First-principles data

r2SCAN run on Cu2CdGeSe3S (space group Cm), (010) surface, ending in CdGeSeS over CuSe, from the bulk band edges finished: electron affinity = 4.95 eV
r²SCAN with HSE06 band edges run on bismuth copper oxyselenide (space group P4/nmm, No. 129), antisite Bi on the Cu sublattice (Bi_Cu), in the growth that favours it most (remark: further charges may be stable) finished: formation energy with Fermi level at valence band top (charge +2) = 1.07 eV, formation energy with Fermi level at valence band top (charge +1) = 2.20 eV, formation energy with Fermi level at valence band top (charge 0) = 3.33 eV
r2SCAN run on SrMn2As2 (space group I4/mmm, No. 139), (001) facet, top layer half a layer of Sr, then As, from the bulk band edges (remark: The ionisation energy lies outside the usual range, so it may be wrong) finished: electron affinity = 1.20 eV
PBE0 run on monoclinic HfO2 (space group P21/c), N on O's site next to a vacancy of O (remark: N_O–v_O(+6) may not be converged; the host may rearrange around N_O–v_O(+5)) finished: transition level above valence band (+6/+5) = 1.37 eV
r²SCAN+rVV10 with HSE06 band edges run on SbPS4 (space group P-1), S on Sb's site, site 2i at 0.14 0.98 0.34 finished: emission width at 300 K (electron capture at charge 0) = 0.49 eV
HSE06 run on Na(CH4ON2)Cl·H2O (space group C2, No. 5), (20-1) facet, top layer H, then O, H and H, from the bulk band edges finished: electron affinity = 1.38 eV
r2SCAN run on Mn0.238Mg1.762Si (space group Fm-3m, No. 225), statistically disordered mixed crystal finished: mean sizes of spin moments in atomic spheres (Mn) = 4.10 μB
r2SCAN run on ScFe4Al (space group F-43m), (100) surface, ending in half a plane of Sc over 2 Fe finished: outer atoms move out from slab middle (Sc) = -0.09 Å
r²SCAN with HSE06 band edges run on Bi3(TeO6)(BO3) (space group P6_3, No. 173), substitutional Be on the B site (Be_B) (remark: further charges may be stable) finished: transition level above valence band (+1/-1) = 0.65 eV, transition level below conduction band (+1/-1) = 3.38 eV
HSE06 run on Bi2(SeO3)3 (space group P21/c), (10-1) surface, ending in O over O and 2 Se, from the bulk band edges finished: ionization potential = 7.27 eV
HSE06 run on Ca2SeCl2 (space group R-3m, No. 166) finished: theoretical layer band gap = 4.41 eV
r²SCAN on a learned potential's paths run on Ti8Co2Bi (space group C2/m, No. 12), Ti vacancy hopping, path: the easiest finished: migration barrier = 0.26 eV
r²SCAN with HSE06 band edges run on InAlO3 (space group P63/mmc), Al vacancy (remark: further charges may be stable) finished: zero phonon line (electron capture at charge 0) = 2.35 eV, relaxation energy (electron capture at charge 0) = 0.49 eV, mean phonon energy (electron capture at charge 0) = 71 meV, lower bound on the Huang Rhys factor (electron capture at charge 0) = 6.9, classical barrier to nonradiative capture (electron capture at charge 0) = 1.77 eV, emission peak if radiative (electron capture at charge 0) = 1.86 eV
r2SCAN run on Sr2InTaO6 (space group C2/m, No. 12), (11-1) facet, top layer Sr2O2, then O, from the bulk band edges finished: ionization potential = 4.57 eV
HSE06 run on lanthanum zirconate pyrochlore, substitutional N on the O site (N_O), site 48f at 0.42 0.12 0.12 finished: transition level above valence band (+3/+2) = 1.90 eV, transition level below conduction band (+3/+2) = 3.70 eV
r²SCAN with HSE06 band edges run on Bi6MgO8(SO4)2 (space group C2, No. 5), antisite Mg on the Bi sublattice (Mg_Bi), site 4c at 0.02 0 0.69 (remark: further charges may be stable) finished: zero phonon line (electron capture at charge 0) = 3.14 eV, relaxation energy (electron capture at charge 0) = 1.27 eV, mean phonon energy (electron capture at charge 0) = 44 meV, lower bound on the Huang Rhys factor (electron capture at charge 0) = 28.7, classical barrier to nonradiative capture (electron capture at charge 0) = 0.69 eV, emission peak if radiative (electron capture at charge 0) = 1.87 eV